Compound & Space group & Case & Method & Drop in ledge energy per repeat length on geometry optimization [meV] & Excess broken bonds over the flat terrace per repeat unit of the step edge (bond length ≤ 2.94 Å) & Periodicity L along the step direction [Å] & Step height [Å] \\
\hline
Co & Fm-3m & step edge parallel to [011] between (100) terraces, unreconstructed, one layer high, from the vicinal (11 -1 1) surface with terraces 13.5 Å wide & PBEsol & 40 & 1 & 2.45 & 1.73 \\